DFT results

Crystal; Symmetry; Case; Method; Remark; Result
hexagonal La2O3; P-3m1; Al on La's site next to a vacancy of La, charge -3, C1 but nearly Cs symmetry, local vibrational mode: the 4th highest of 4, mainly a stretch of O-Al; r²SCAN; its lab check passed, but had no case like this; isotope shift of the harmonic wavenumber (¹⁸O in place of ¹⁶O at an O 1.82 Å from the defect's Al) -15.2 cm-1
2H-WS2; -; nitrogen substitutional on sulfur neighboring a tantalum substitutional on tungsten, 2H polytype, at the measured lattice, charge 0, Cs symmetry, local vibrational mode: the 3rd highest of 4; r²SCAN; -; isotope shift of the harmonic wavenumber (¹⁵N in place of ¹⁴N at the defect's N) -19.0 cm-1
zinc-blende InP; -; nitrogen substitutional on phosphorus neighboring an oxygen substitutional on phosphorus, charge -1, C1 but nearly Cs symmetry, local vibrational mode: the 4th highest of 5; r²SCAN; -; isotope shift of the harmonic wavenumber (¹⁸O in place of ¹⁶O at the defect's O) -18.5 cm-1
ferroelectric orthorhombic HfO2; -; magnesium substitutional on hafnium neighboring a nitrogen substitutional on oxygen, charge +3, at a 3-fold site of O, C1 symmetry, local vibrational mode: the 3rd highest of 3; r²SCAN; its lab check passed, but had no case like this; isotope shift of the harmonic wavenumber (¹⁵N in place of ¹⁴N at the defect's N) -4.9 cm-1
diamond-cubic Ge; -; substitutional silicon atom neighboring the lithium interstitial, at the measured lattice, charge +1, C2v symmetry, local vibrational mode: the 2nd highest of 6; r²SCAN; -; isotope shift of the harmonic wavenumber (³⁰Si in place of ²⁸Si at the defect's Si) -11.3 cm-1
cubic Y2O3; No. 206; germanium substitutional on yttrium neighboring a silicon substitutional on yttrium, charge +2, C1 symmetry, local vibrational mode: the 2nd highest of 4 found about its light atoms; r²SCAN; its lab check passed, but had no case like this; isotope shift of the harmonic wavenumber (³⁰Si in place of ²⁸Si at the defect's Si) -10.7 cm-1
cubic In2O3; -; hafnium substitutional on indium neighboring an oxygen interstitial, charge -1, C1 symmetry, local vibrational mode: the 2nd highest of 5; r²SCAN; its lab check passed, but had no case like this; isotope shift of the harmonic wavenumber (¹⁸O in place of ¹⁶O at the defect's O) -6.1 cm-1
cubic ZnSe; -; vacancy on the zinc sublattice neighboring the hydrogen interstitial, charge -1, C3v symmetry, local vibrational mode: the highest of 2, mainly a stretch of Se-H; r²SCAN; -; "isotope shift of the harmonic wavenumber (D in place of the defect's H) -653.0 cm-1; harmonic H/D wavenumber ratio (D in place of the defect's H) 1.405"
2H-MoS2; -; rhenium substitutional on molybdenum neighboring the hydrogen interstitial, 2H polytype, at the measured lattice, charge 0, Cs symmetry, local vibrational mode: the highest of 3, mainly a stretch of S-H; r²SCAN; -; "isotope shift of the harmonic wavenumber (D in place of the defect's H) -618.0 cm-1; harmonic H/D wavenumber ratio (D in place of the defect's H) 1.396; isotope shift of the harmonic wavenumber (³⁴S in place of ³²S at an S 1.39 Å from the defect's H) -1.6 cm-1"
wurtzite GaN; No. 186; iron substitutional on gallium neighboring a silicon substitutional on gallium, charge 0, C1 symmetry, local vibrational mode: the 2nd highest of 8, mainly a stretch of N-Si; r²SCAN; may lie within the host's longitudinal optical band; "isotope shift of the harmonic wavenumber (³⁰Si in place of ²⁸Si at the defect's Si) -6.0 cm-1; isotope shift of the harmonic wavenumber (¹⁵N in place of ¹⁴N at an N 1.79 Å from the defect's Si) -14.8 cm-1"
zircon (ZrSiO4); -; lanthanum substitutional on zirconium neighboring the hydrogen interstitial, charge 0, C1 symmetry, local vibrational mode: the 4th highest of 4, a bend or wag of H across its bond to O, in a phonon gap; r²SCAN; its lab check passed, but had no case like this; isotope shift of the harmonic wavenumber (¹⁸O in place of ¹⁶O at an O 0.99 Å from the defect's H) -5.9 cm-1
wurtzite ZnO; P63mc; N on O's site next to a vacancy of Zn, charge -2, Cs symmetry, local vibrational mode: the 3rd highest of 3, in a phonon gap; r²SCAN; its lab check passed, but had no case like this; isotope shift of the harmonic wavenumber (¹⁵N in place of ¹⁴N at the defect's N) -4.0 cm-1
CuAu-type GaInAs2; -; silicon substitutional on gallium neighboring a vacancy on the arsenic sublattice, In and Ga in alternate (001) planes (the real alloy is mostly random), charge 0, Cs symmetry, local vibrational mode: the 2nd highest of 3; r²SCAN; -; isotope shift of the harmonic wavenumber (³⁰Si in place of ²⁸Si at the defect's Si) -6.8 cm-1
C; No. 227; substitutional tin atom neighboring a carbon interstitial, charge -1, Cs symmetry, local vibrational mode: the 2nd highest of 5 found about its light atoms; r²SCAN; the defect has a further local mode, which wasn't calculated; isotope shift of the harmonic wavenumber (¹³C in place of ¹²C at the defect's C) -33.6 cm-1
4H-SiC; P63mc; interstitial C next to interstitial F, 4H polytype, charge -2, Cs symmetry, local vibrational mode: the only one found about its light atoms, mainly a stretch of C-C; r²SCAN; further local modes may be missing; "isotope shift of the harmonic wavenumber (¹³C in place of ¹²C at the defect's C) -24.3 cm-1; isotope shift of the harmonic wavenumber (¹³C in place of ¹²C at a C 1.44 Å from the defect's C) -23.2 cm-1"
beta-Ga2O3; C2/m; Ca on Ga's site next to Si on Ga's site, charge 0, at a 6-fold site of Ga and a 4-fold site of Ga, C1 symmetry, local vibrational mode: the highest of 4, mainly a stretch of O-Si; r²SCAN; its lab check passed, but had no case like this; "isotope shift of the harmonic wavenumber (³⁰Si in place of ²⁸Si at the defect's Si) -10.8 cm-1; isotope shift of the harmonic wavenumber (¹⁸O in place of ¹⁶O at an O 1.61 Å from the defect's Si) -33.8 cm-1"
Si2N2O; No. 36; boron substitutional on silicon neighboring a nitrogen-on-oxygen antisite defect, charge +2, C1 symmetry, local vibrational mode: the 2nd highest of 2; r²SCAN; "its lab check passed, but had no case like this; the ground state's spin is unsure"; "isotope shift of the harmonic wavenumber (¹⁵N in place of ¹⁴N at the defect's N) -18.0 cm-1; isotope shift of the harmonic wavenumber (¹⁰B in place of ¹¹B at the defect's B) 4.3 cm-1; isotope shift of the harmonic wavenumber (¹⁵N in place of ¹⁴N at an N 1.28 Å from the defect's N) -21.4 cm-1"
zinc-blende AlAs; F-43m; O on As's site, charge -1, Cs symmetry, local vibrational mode: the highest of 8; r²SCAN; -; isotope shift of the harmonic wavenumber (¹⁸O in place of ¹⁶O at the defect's O) -25.2 cm-1
zinc-blende GaSb; F-43m; interstitial H next to interstitial H, charge 0, C1 but nearly Cs symmetry, local vibrational mode: the 2nd highest of 4, mainly a rattling of the whole H2 molecule; r²SCAN; less sure, as it changed much with one k-point; "isotope shift of the harmonic wavenumber (D in place of H at both of the defect's H) -175.7 cm-1; harmonic H/D wavenumber ratio (D in place of H at both of the defect's H) 1.406"
alpha-quartz GeO2; P3121; Al on Ge's site next to N on O's site, charge +1, C1 symmetry, local vibrational mode: the 4th highest of 5 found about its light atoms, in a phonon gap; r²SCAN; its lab check passed, but had no case like this; "isotope shift of the harmonic wavenumber (¹⁵N in place of ¹⁴N at the defect's N) -3.3 cm-1; isotope shift of the harmonic wavenumber (¹⁸O in place of ¹⁶O at an O 1.34 Å from the defect's N) -1.3 cm-1"
zircon-type HfSiO4; -; silicon-on-hafnium antisite defect neighboring a vacancy on the hafnium sublattice, charge -4, C2 symmetry, local vibrational mode: the 3rd highest of 3 found about its light atoms, in a phonon gap; r²SCAN; its lab check passed, but had no case like this; isotope shift of the harmonic wavenumber (³⁰Si in place of ²⁸Si at the defect's Si) -6.6 cm-1
monoclinic ZrO2; -; aluminum substitutional on zirconium neighboring a silicon substitutional on zirconium, charge -1, C1 symmetry, local vibrational mode: the highest of 3; r²SCAN; its lab check passed, but had no case like this; isotope shift of the harmonic wavenumber (³⁰Si in place of ²⁸Si at the defect's Si) -10.4 cm-1
alpha-Al2O3; -; nitrogen substitutional on oxygen neighboring a vacancy on the oxygen sublattice, charge 0, C1 symmetry, local vibrational mode: the only one; r²SCAN; its lab check passed, but had no case like this; isotope shift of the harmonic wavenumber (¹⁵N in place of ¹⁴N at the defect's N) -22.2 cm-1
rhombohedral perovskite AlLaO3; -; fluorine substitutional on oxygen neighboring the hydrogen interstitial, charge 0, C1 symmetry, local vibrational mode: the 2nd highest of 3; r²SCAN; -; "isotope shift of the harmonic wavenumber (D in place of the defect's H) -389.6 cm-1; harmonic H/D wavenumber ratio (D in place of the defect's H) 1.389"